r²SCAN+U gives LaCr3O6 (Pnma) a density ρ of 5.79 g/cm^3 and an energy relative to competing phases of 53 meV/atom.

DFT-r2SCAN predicts that Mg1 S4 Sc3 (No. 221) has a density ρ of 3.37 g/cm^3, an energy relative to competing phases of 67 meV/atom, a cohesive energy (E_coh) of 5.15 eV atom⁻¹ and a DOS at EF of 0.44 per eV per atom.

DFT-r2SCAN gives NbOF3 (niobium oxytrifluoride) (No. 19) a density ρ of 4.14 g/cm^3, an energy relative to competing phases of -16 meV/atom and a cohesive energy (E_coh) of 5.64 eV atom⁻¹.

r²SCAN+rVV10 predicts that Al2 Ge1 Sb4 Zn1 (No. 31) has a density ρ of 4.92 g/cm^3, an energy relative to competing phases of 28 meV/atom and a cohesive energy (E_coh) of 3.16 eV atom⁻¹.

DFT-r2SCAN predicts that Co1 Ga1 V6 (No. 123) has a density ρ of 6.85 g/cm^3, an energy relative to competing phases of 98 meV/atom, a cohesive energy (E_coh) of 4.57 eV atom⁻¹ and a DOS at EF of 0.88 per eV per atom.

DFT-r2SCAN predicts that F2 Nb1 O2 Tl1 (No. 7) has a density ρ of 6.48 g/cm^3, an energy relative to competing phases of -1 meV/atom and a cohesive energy (E_coh) of 5.38 eV atom⁻¹.

r²SCAN+rVV10 predicts that Si2 Tc3 Y1 (No. 63) has a density ρ of 7.37 g/cm^3, an energy relative to competing phases of 34 meV/atom, a cohesive energy (E_coh) of 6.27 eV atom⁻¹ and a DOS at EF of 0.61 per eV per atom.

DFT-r2SCAN gives GaPON2 (Cm) a density ρ of 3.85 g/cm^3, an energy relative to competing phases of 118 meV/atom and a cohesive energy (E_coh) of 4.72 eV atom⁻¹.

DFT-r2SCAN predicts that Mg1 Sb1 Sc1 (No. 129) has a density ρ of 4.57 g/cm^3, an energy relative to competing phases of 104 meV/atom, a cohesive energy (E_coh) of 3.40 eV atom⁻¹ and a DOS at EF of 0.37 per eV per atom.

DFT-r2SCAN predicts that BN (F-43m) has a density ρ of 3.50 g/cm^3, an energy relative to competing phases of 59 meV/atom and a cohesive energy (E_coh) of 6.81 eV atom⁻¹. Experiment gives it a density of 3400 kg/m³, or 3.4 g/cm³ (cubic) and a cohesive energy of 309 kcal/mol (cubic, four-coordinate structure).

DFT-r2SCAN gives F20 Mg7 Zn3 (No. 31) a density ρ of 3.74 g/cm^3, an energy relative to competing phases of 1 meV/atom and a cohesive energy (E_coh) of 4.59 eV atom⁻¹.

r²SCAN+rVV10 predicts that Al3 As1 S3 (No. 186) has a density ρ of 2.76 g/cm^3 and a cohesive energy (E_coh) of 4.38 eV atom⁻¹.